First-principles data

YScO3 (P63/mmc), (10-11) surface, ending in half a plane of Y over 2 O / DFT-r2SCAN / empty surface states below conduction bottom 0.49 eV / tensile surface stress averaged over directions 0.7 N/m
PdBi3O7 (C222_1) / DFT-r2SCAN / states at Fermi level with spin-orbit coupling 0.41 per eV per atom
(10-1)-oriented Ni3SnP4O16 surface (Pm), terminated by half a layer of O over NiO, from the bulk band edges / DFT-r2SCAN / electron affinity 7.0 eV
Y3Mg2TiS8 (R-3m), (10-11) surface, ending in half a plane of Y over Mg, from the bulk band edges / DFT-HSE06 / ionization energy 5.0 eV
tetragonal WCaO4, lithium substitutional on calcium / r²SCAN with HSE06 band edges (remark: further charges may be stable) / zero phonon line (electron capture at charge 0) 4.77 eV / relaxation energy (electron capture at charge 0) 0.97 eV / mean phonon energy (electron capture at charge 0) 65 meV / lower bound on the Huang Rhys factor (electron capture at charge 0) 14.9 / classical barrier to nonradiative capture (electron capture at charge 0) 3.70 eV / emission peak if radiative (electron capture at charge 0) 3.80 eV
YAgSnS3 (Pnma), S vacancy, site 4c at 0.39 0.25 0.05 / r²SCAN with HSE06 band edges (remark: further charges may be stable) / transition level above valence band (+2/0) 1.09 eV / transition level below conduction band (+2/0) 0.72 eV
Ag3BO3 (R-3c), oxygen vacancy / DD-RSH-CAM (remark: further charges may be stable) / transition level above valence band (+2/+1) 1.61 eV / transition level below conduction band (+2/+1) 1.32 eV / transition level above valence band (+1/0) 1.76 eV / transition level below conduction band (+1/0) 1.17 eV
epsilon-Cu3Sn (Pmmn), dilute Pt solute / DFT-r2SCAN (remark: it replaces Cu) / heat of solution at saturation 0.49 eV / change of volume 3.9 Å³ per solute atom